Simulation summary

## strontium tantalum oxide SrTa2O6 in C2/m
BEEF-vdW results
mean electron effective mass: 1.22 electron masses

## body-centered cubic Ar
HSE06+D3 results
mean electron effective mass: 0.61 electron masses
expt.: Ar (solid, Fm-3m): electron mass 0.45 m_e (from Wannier series of methyl iodide impurity, impurity absorption spectra)

## C5H13N3O3 in P-1, +2% (001) biaxial strain, out-of-plane dimension fixed
HSE06+D3(BJ) results
remark: doubtful: a control may not isolate what it is meant to, or may not be quite as described
mean electron effective mass: 6.16 electron masses

## C34H44 in P-1, pressurized to 1.5 GPa
BEEF-vdW results
mean electron effective mass: 3.76 electron masses